According to r²SCAN, monoclinic Fe$_{3}$N$_{12}$W$_{7}$ (C2/m) (remark: the magnetic order is undecided) has a net magnetic moment μ of 0.54 Bohr magnetons per atom.
According to r²SCAN, monoclinic AgAs$_{2}$O$_{6}$ (C2/m) (bands: r2scan) has an energy width W of the d bands nearest the Fermi level of 1.27 eV, a maximum hopping amplitude t$_{max}$ of the frontier d bands of 0.144 eV and a frontier d-level spread of 0.00 eV.
According to r²SCAN+U, tetragonal Cs$_{2}$FeO$_{4}$Ti (I$\bar{4}$) has a mass density of 4.64 g cm⁻³.
At the optB86b-vdW level, orthorhombic BiBrCaO$_{2}$ (Cmcm) shows a volume of 19.6 A^3/atom.
At the PBE level, orthorhombic NiSc$_{2}$Y (Pnma) shows a formation energy per atom of -0.26 eV atom⁻¹.
At the HSE06 level, hexagonal Cl$_{9}$La$_{2}$Lu (P6$_{3}$/m) shows a net magnetic moment μ of 0.00 Bohr magnetons per atom.
At the r²SCAN+rVV10 level, orthorhombic Cu$_{2}$Te$_{3}$ (Immm) shows a formation energy per atom of 0.09 eV atom⁻¹.
According to r²SCANh, chalcopyrite As$_{2}$MgSi has a formation energy per atom of -0.44 eV atom⁻¹.
At the r²SCAN+U level, orthorhombic B$_{2}$Mn$_{2}$NiO$_{6}$ (Pnn2) shows a maximum atomic magnetic moment μ$_{max}$ of 4.23 μ_B, a saturation magnetization of 0.21 T and a min(E$_{non}$-FM) − E$_{FM}$ of -18 meV per magnetic atom.
According to r²SCAN+U, orthorhombic Cr$_{3}$F$_{9}$K$_{2}$ (Cmmm) has a net magnetic moment μ of 0.79 Bohr magnetons per atom.
At the PBE level, tetragonal N$_{2}$NbRb (I$\bar{4}$2d) shows a calculated minimum direct energy gap of 2.02 eV.
At the r²SCAN level, CuNpF6 (I4/m) shows a formation energy per atom of -3.12 eV atom⁻¹.
At the r²SCAN level, trigonal AlGe$_{2}$LuZn (P$\bar{3}$m1) shows a formation energy per atom of -0.42 eV atom⁻¹.
At the r²SCAN level, trigonal Hf$_{2}$CH (P3m1) shows a volume of 12.6 A^3/atom.
According to r²SCAN+U, cubic GeNi$_{4}$O$_{8}$Zn (F$\bar{4}$3m) has a mass density of 5.95 g cm⁻³, an energy relative to the most stable decomposition products of 54 meV/atom and a DOS at E$_{F}$ of 0.48 per eV per atom.
According to r²SCAN, KAgS (Pnma) has a volume of 31.7 A^3/atom.